DFT results

Ge-I, bismuth–carbon complex (Bi(Ge)–C(Ge)), at the measured lattice, charge 0, C3v symmetry by PBEsol (remark: the cell may be too small) -> average C–Ge bond length (3 bonds of the defect C, 64-site supercell, single k-point) 2.060 Å